| crystal | symmetry | system | method | remark | result |
|---|---|---|---|---|---|
| O_i point defect near the interface of a-HfO$_{2}$ on a-In$_{2}$O$_{3}$ | - | d = 0.3 Å from interface 2 into a-HfO$_{2}$, first shell: 1 Hf / 2 O (charge +2), 3 Hf (charge -2) | HISS | one site in one model; a metastable level in HSE06; includes a wider rearrangement of the stack; not converged with the cell's size; its depth differs with its charge; the same calculation in HSE06 missed its lab check | -1/-2 trap level above the valence band edge of amorphous In$_{2}$O$_{3}$ 1.81 eV |
| bare Cu$_{2}$O(111) surface | - | C atom (bonded to H, O and 2 C) of intact adsorbed iPrOH, θ = 0.81 nm⁻² | PBEsol ΔSCF on r2SCAN+rVV10 geometries | its lab check passed, but had no case like this; another termination may be more stable; the surface is metastable, as it has a lower form; includes a rearrangement of the slab; less sure, as electrons probably drifted into a level that the hole pulls down | C 1s binding energy (referenced to the vacuum level of the adsorbate-free surface, calibrated to one measured line) 292.22 eV |
| amorphous InGaZnO_x (In/Ga/Zn molar ratio 5/1/3) | - | In atom (bonded to 6 O at 2.10 to 2.47 Å), pristine, quenched model 6 | HSE06 on r2SCAN geometries | such values missed their lab check, which had only other elements; a learned potential made the glass | nuclear quadrupole interaction constant C_Q(¹¹⁵In) 226 MHz |
| a-In-Ga-O (cation ratio In:Ga = 2:1) | - | In atom (bonded to 6 O; 3.05 Å from the defect) at interstitial H (charge +1; as a hydroxyl; nearest metals Ga at 2.4 Å, In at 2.6 Å, Ga at 2.8 Å, Ga at 2.9 Å and In at 3.0 Å) | LAK on r2SCAN geometries | such values missed their lab check, which had only other elements; a learned potential made the glass | nuclear quadrupole interaction constant C_Q(¹¹⁵In) 224 MHz |
| 0.9 O atoms nm⁻² on initially bare CoSi$_{2}$(111) ending in a Si-Co-Si trilayer | - | reaction H2O(g) → O(surface) + H2(g), cell area 1.10 nm² | RPBE//r2SCAN+rVV10 | not checked against measurements | ΔE$_{r}$ averaged over coverage from 0 to this value 0.16 eV |
| initially clean W(110) with 1.2 H atoms added per nm² | - | recoil ejection of H from the surface, outermost surface H, 3-fold coordinated to W, one run after a 3.276 eV kick straight out along the normal, lateral cell area 0.85 nm², 0 K | r2SCAN molecular dynamics | - | H kinetic energy perpendicular to the surface at 2.21 fs 2.74 eV; H kinetic energy perpendicular to the surface at 4.79 fs 1.70 eV; H kinetic energy perpendicular to the surface at 8.27 fs 0.75 eV; H kinetic energy perpendicular to the surface at 12.52 fs 0.37 eV; H kinetic energy perpendicular to the surface at 19.65 fs 0.18 eV |
| OH-terminated amorphous HfO$_{2}$ (6.7 OH nm⁻²) | - | Cl atom (in Cl4Ta; bonded to Ta; accepting an H bond from O) of the adsorbed product of the step O-H* + TaCl5 → O-TaCl4* + HCl, θ = 0.84 nm⁻² | HSE06 ΔSCF on r2SCAN+rVV10 geometries | not checked against measurements; one small patch, and a learned potential made the glass; the product may have lower forms | E$_{B}$(Cl 2p3/2) minus mean E$_{B}$ of the 5 Cl bonded to Ta in gaseous TaCl$_{5}$ -3.23 eV |
| O vacancy in the interfacial region between Al$_{2}$O$_{3}$ and the In-terminated InP(001) substrate | - | 0.7 Å into the amorphous Al2O3 from interface 2, the lower cation-terminated (001) face of InP against Al2O3, at a site bonded to 2 Al + 1 In | TASK | one site in one model; a lower structure may be missing; the same calculation in HSE06 missed its lab check | effective Hubbard correlation energy U of the defect at charge +1 0.17 eV |
| a single Ir adatom on Hf(0001) | - | - | transition-state theory on PBEsol | the same calculation in r2SCAN+rVV10 missed its lab check on barriers | hop frequency per pathway in the easiest direction at 25 °C 300000 s⁻¹; hop frequency per pathway in the easiest direction at 100 °C 7.5e+06 s⁻¹; hop frequency per pathway in the easiest direction at 250 °C 2.9e+08 s⁻¹; hop frequency per pathway in the easiest direction at 400 °C 2.2e+09 s⁻¹ |
| Si dangling bond back-bonded to three O atoms near the interface of SiO$_{2}$ on Si$_{0.75}$Ge$_{0.25}$(110) strained to Si | - | 4.3 Å into the amorphous SiO2 from interface 2, total charge 0, reaction: Si• + H2S → Si-SH + H | r2SCAN+rVV10 + transition-state theory with a kT/h prefactor | one path at one site in one model; the bonds that change differ from those named; an end point may not be fully relaxed; may include a change elsewhere in the stack; only one step of a longer route, starting from an intermediate; not checked against measurements | common logarithm of the zero-point-corrected back-reaction rate in s⁻¹ at 125 °C 7.4; common logarithm of the zero-point-corrected back-reaction rate in s⁻¹ at 400 °C 9.9 |
| Zn at the Ru(0001)/N-terminated wurtzite AlN(000$\bar{1}$) coincidence interface | - | one impurity atom per 0.76 nm², near-coincidence match of 4:3 surface cells, in-plane rotation 30°, misfit accommodated by straining AlN 0.5% and 0.5% | DFT (r2SCAN) | this method missed its lab check; an idealized interface, with no sites tried inside the AlN | Rice-Wang change in cleavage work per impurity atom (negative when embrittling), impurity left on the Ru side of the cleaved interface -0.55 eV; change in ideal work of separation per area, solute remaining on the Ru surface -0.12 J/m2 |
| uncovered (110) face of molybdenum | - | N atom (bonded to 2 C and Si, and to Mo of the surface) of intact adsorbed SiH3(NMe2), θ = 0.89 nm⁻² | r2SCAN ΔSCF on r2SCAN+rVV10 geometries | not checked against measurements; at best metastable, as a reacted form is lower | core-level N 1s binding-energy shift (relative to N bonded to 2 C and Si in gaseous SiH3(NMe2), after adding the adsorbate-free surface's work function) -0.86 eV; initial-state part of the N 1s shift (relative to N bonded to 2 C and Si in gaseous SiH3(NMe2), after adding the adsorbate-free surface's work function) 1.93 eV; final-state (screening) part of the N 1s shift (relative to N bonded to 2 C and Si in gaseous SiH3(NMe2), after adding the adsorbate-free surface's work function) -2.79 eV |
| zinc-blende gallium monophosphide | F$\bar{4}$3m | S–vacancy pair moving on the P sublattice, path: the lowest for long-range travel, charge -2 | DFT (r2SCAN) | a rival form or path lies close; it may have changed its form; not checked against measurements | activation energy for migration in the most favorable orientation, (001) biaxial strain of -2% 2.985 eV |
| zinc-blende ZnS | - | Au at the Zn position ($\mathrm{Au_{Zn}}$), N↑ − N↓ equivalent to 2 μB at q = +1 and 1 μB at q = 0 | DD-r2SCAN | such values missed their lab check | reorganization energy in charge state +1, from the optimized geometry of charge state 0 0.26 eV; Huang-Rhys parameter for charge state +1, from the relaxed geometry of charge state 0 13; energy of the effective phonon mode at charge +1, 1D configuration coordinate for the +1/0 transition 15 meV; reorganization energy in charge state 0, from the optimized geometry of charge state +1 0.27 eV; Huang-Rhys parameter for charge state 0, from the relaxed geometry of charge state +1 14; energy of the effective phonon mode at charge 0, 1D configuration coordinate for the +1/0 transition 15 meV |
| bare AlN(10$\bar{1}$0) surface | - | O atom (bonded to C; one of 2 alike) of intact adsorbed Mo(CO)6, θ = 1.08 nm⁻² | PBEsol ΔSCF on r2SCAN+rVV10 geometries | not checked against measurements; a bond of the surface opens | core-level O 1s binding-energy shift relative to O bonded to C in gaseous hexacarbonylmolybdenum -2.60 eV |
| alpha-germanium | - | P–vacancy pair (E center) ($\mathrm{P_{Ge}}$–$\mathrm{V_{Ge}}$), N↑ − N↓ equivalent to 1 μB at q = 0 and 0 μB at q = -1 | HSE06 + one-dimensional multiphonon theory | the spin is unsure; depends on the cell's size; from an extrapolated curve; near or past the s-wave limit, so it only shows fast capture; such values missed their lab check badly, and real capture can be far faster | σ$_{p}$ (direct multiphonon, 300 K, q = -1) 2.6e-13 cm²; σ$_{p}$ (direct multiphonon, 150 K, q = -1) 2e-13 cm²; σ$_{p}$ (direct multiphonon, 450 K, q = -1) 2.6e-13 cm²; hole capture coefficient C$_{p}$ at room temperature by direct multiphonon capture, initial charge state -1 4.9e-06 cm³/s; activation energy of the hole capture cross section near 300 K for charge state -1 0.00 eV |
| ZrCl$_{4}$ adsorbed on bare tetragonal SrTiO$_{3}$(001) with SrO termination | - | coverage 0.83 × 10¹⁴ cm⁻², molecular state | r2SCAN+rVV10 | the real surface's reconstruction is left out; a bond of the surface opens | length of the shortest adsorbate-to-surface Cl-Sr bond 2.98 Å; length of the shortest adsorbate-to-surface Zr-O bond 1.85 Å; largest-magnitude change in Zr-Cl bond length on adsorption (signed) 0.160 Å |
| a-In$_{2}$O$_{3}$ | - | O atom (bonded to 4 In; 3.91 Å from the defect) at an O vacancy holding two H (charge 0; as two H on metals; the missing O was bonded to 3 In; nearest metals In at 2.2 Å, In at 2.3 Å, In at 2.4 Å, In at 3.2 Å and In at 3.2 Å) | DFT (r2SCAN) | such values missed their lab check; a learned potential made the glass | ¹⁷O quadrupole coupling C_Q (eQV_zz/h) -1.90 MHz; EFG asymmetry parameter η 0.38 |
| amorphous InGaZnO_x (In/Ga/Zn molar ratio 2/2/1) | - | O atom (neighbours Zn at 1.94 Å (which has 4 O), Zn at 1.97 Å (5 O), In at 2.04 Å (6 O)), defect-free quenched configuration #8, spectral broadening 1 eV, measured ZnO peak used as the energy calibration standard | r2SCAN with half a core hole | not checked against measurements; a learned potential made the glass | O K-edge absorption cross section at the 1st of 5 peaks 0.77 Mb; peak absorption cross section at the oxygen K edge (2nd peak out of 5) 0.88 Mb; photoabsorption cross-section σ at the 3rd of 5 O K-edge peaks 0.78 Mb; photoabsorption cross-section σ at O K-edge peak 4 of 5 0.58 Mb; photoabsorption cross-section σ at O K-edge peak 5 of 5 0.50 Mb |
| bare β-Si$_{3}$N$_{4}$ (0001) surface | - | surface N atom (bonded to 2 Si, and to Zr of the adsorbate; 0.2 Å below the adsorbate-free surface's top heavy atom; one of 3 alike) beside intact adsorbed Zr(NMe2)4, θ = 0.67 nm⁻² | r2SCAN ΔSCF on r2SCAN+rVV10 geometries | its lab check passed, but had no case like this; the surface is metastable, as it has a lower form; partly dissociated, with a bond stretched by over 18% | N 1s binding energy (referenced to the vacuum level of the adsorbate-free surface, calibrated to one measured line) 401.94 eV; ΔBE(N 1s) vs. the substrate peak -0.70 eV; initial-state contribution to the substrate-referenced nitrogen 1s binding-energy shift -0.36 eV; screening component of the substrate-referenced nitrogen 1s binding-energy shift -0.34 eV |
| reaction CH$_{3}$OH* → CH$_{3}$* + OH* on Ru(10$\bar{1}$5) precovered with 1.8 acac per nm² | - | 1.69 nm² cell, acac: acetylacetonate | r2SCAN+rVV10//rev-vdW-DF2 | the same calculation in rev-vdW-DF2 missed its lab check on clean surfaces' barriers; the barrier may be too high, as the path starts above the reactants' lowest state | barrier height from the adsorbed reactant to the transition state 2.08 eV; E$_{a}$ of the reverse step, with the products adsorbed apart as the reference 3.22 eV; apparent activation energy relative to the gas-phase reactant 0.39 eV |
| dissociation of adsorbed CH$_{3}$N into adsorbed CH$_{2}$N and H on the Si/Ti-terminated Ti$_{5}$Si$_{3}$(0001) surface | - | - | r2SCAN+rVV10//rev-vdW-DF2 | the same calculation in rev-vdW-DF2 missed its lab check; run without spin, with rev-vdW-DF2's change with spin added; the program warned about an electronic state | barrier height from the adsorbed reactant to the transition state 0.87 eV |
| β-Ga2O3 | C2/m | Fe on Ga's site next to Zn on Ga's site, charge -1, spin 5/2, on the Ga site with 4 O at a mean 1.84 Å and the Ga site with 6 O at a mean 2.00 Å, about C1 symmetry, nucleus: Fe with 6 O at 1.88 to 2.17 Å, part of the defect and with the most spin | hybrid DFT (HSE06) | - | Voronoi spin population of the atom 4.287 electrons; local s-channel spin population (PAW-sphere projection) 0.014 electrons; spin-up minus spin-down p occupation in the atom's PAW sphere 0.025 electrons; atomic d spin population ρ$_{d}$ (PAW sphere) 4.208 electrons |
| reaction AlH3(N(CH3)3)* → AlH2(N(CH3)3)* + H* on Ir(111) precovered with 1.9 hfac per nm² | - | 1.61 nm² cell, hfac: hexafluoroacetylacetonate | optB88-vdW//rev-vdW-DF2 | the same calculation in rev-vdW-DF2 missed its lab check on clean surfaces' barriers; it may split as it lands | barrier height from the adsorbed reactant to the transition state 0.18 eV |
| amorphous In-Ga-Zn oxide (In:Ga:Zn = 3:1:1) | - | O atom (bonded to 2 In and 1 Ga; 3.29 Å from the defect) at interstitial H (charge -1; as H on metal; nearest metals Zn at 1.6 Å, In at 2.0 Å, In at 2.7 Å, Ga at 3.1 Å and In at 3.4 Å) | LAK on r2SCAN geometries | such values missed their lab check; a learned potential made the glass; usually not the lowest form at this charge | ¹⁷O quadrupole coupling C_Q (eQV_zz/h) 5.15 MHz |
| perovskite BaZrO$_{3}$ with 1 Mg and 2 Ta both substituting for Zr per 8 formula units | - | lowest-energy ordering found, zero-stress cell, space group P4/m, pseudocubic lattice parameters a ≤ b ≤ c, single domain at 0 K under fixed strain | DFT-LDA | the same calculation in r2SCAN+rVV10 missed its lab check | Tr(ε$_{static}$)/3 48.6; static dielectric constant along a 50.3; static permittivity ε$_{b}$ 50.3; ε$_{c}$(0) 45.4 |
| Si$_{2}$H$_{6}$* + I* → SiH$_{3}$SiH$_{2}$* + HI* step on Sc/Si-terminated ScSi(010) in the c < a < b axis setting | - | - | RPBE//rev-vdW-DF2 | not checked against measurements | reaction energy for separately adsorbed reactants and products 2.09 eV |
| oxygen vacancy in amorphous Al–Sn–Zn–O (Al:Sn:Zn = 1:2:4) | - | site-averaged (3 sites), O site coordinated by 1 Sn + 3 Zn | hybrid DFT (HSE06) | a learned potential made the glass; probably too shallow; leaves out levels buried in the valence band | occupied Kohn-Sham defect level with respect to the conduction band edge, charge 0 -1.41 eV |
| a-Ga-Zn-O (cation ratio Ga:Zn = 5:1) | - | O atom (of a hydroxyl; neighbours Ga at 1.83 Å (which has 4 O), Ga at 1.92 Å (3 O); H at 1.054 Å; 1.05 Å from the defect) at interstitial H (charge -1; as a hydroxyl; nearest metals Ga at 2.3 Å, Ga at 2.4 Å, Ga at 2.6 Å, Ga at 2.7 Å and Zn at 3.1 Å) | r2SCAN ΔSCF | a learned potential made the glass; metals trap two of the electrons; without the cell's charged background, about 0.2 eV higher per unit of positive charge | oxygen 1s core-level binding energy minus its mean value in the film without defects 0.80 eV |
| reaction Zr(N(CH3)2)3(Cp)* + H* → Zr(N(CH3)2)3* + CpH* on Al-terminated D023-ZrAl3(110) | - | - | harmonic transition-state theory on r2SCAN+rVV10//rev-vdW-DF2 | the same calculation in rev-vdW-DF2 missed its lab check on barriers; a lower path, on which other bonds change too, may exist; a lower minimum lies just before the saddle | log10 of the forward rate coefficient in s⁻¹ per surface site at 200 °C, for unit coverages of the reactants -2.0; log10 of the forward rate coefficient in s⁻¹ per surface site at 300 °C, for unit coverages of the reactants 0.4; log10 of the forward rate coefficient in s⁻¹ per surface site at 400 °C, for unit coverages of the reactants 2.2 |
| diffusion of the pair of substitutional Si and a vacancy on Al sites along the (211) twin boundary in θ-CuAl2 | - | - | DFT (PBEsol) | not checked against measurements; a lower path may exist | migration barrier along [01$\bar{1}$] 0.82 eV; in-plane migration barrier perpendicular to [01$\bar{1}$] 0.82 eV; minimum migration barrier over directions, relative to the bulk value 0.04 eV; migration barrier in the easiest direction minus the bulk's, plus the segregation energy -0.55 eV |
| the reactant complex of the gas-phase protolysis MoHCp2F + HF → MoCp2F2 + H2 | - | singlet | PW6B95-D3(BJ)//ωB97X-D3(BJ) | not checked against measurements | ΔH(298 K) relative to separated reactants -63.9 kJ/mol |